CuPdO2 [#53]; r2SCAN+U; Debye mean of the sound speeds 2.57 km/s; highest sound speed in any direction 7.26 km/s; lowest sound speed in any direction 1.49 km/s; acoustic impedance of a polycrystal 40.6 MRayl; least lattice thermal conductivity at 300 K by Cahill's model 0.98 W/(m K)
Lu2CrTh3O12 [#65]; DFT-r2SCAN; Debye mean of the sound speeds 2.83 km/s; highest sound speed in any direction 6.01 km/s; lowest sound speed in any direction 1.91 km/s; acoustic impedance of a polycrystal 46.4 MRayl; least lattice thermal conductivity at 300 K by Cahill's model 0.91 W/(m K)
CsFe4Te4 [#65]; DFT-r2SCAN (remark: metallic, and in good metals electrons carry most of the heat); Debye mean of the sound speeds 1.59 km/s; highest sound speed in any direction 3.06 km/s; lowest sound speed in any direction 0.99 km/s; acoustic impedance of a polycrystal 12.8 MRayl; least lattice thermal conductivity at 300 K by Cahill's model 0.30 W/(m K)
PbBi6O12 [P-1]; DFT-r2SCAN; Debye mean of the sound speeds 2.09 km/s; highest sound speed in any direction 3.94 km/s; lowest sound speed in any direction 1.50 km/s; acoustic impedance of a polycrystal 32.9 MRayl; least lattice thermal conductivity at 300 K by Cahill's model 0.62 W/(m K)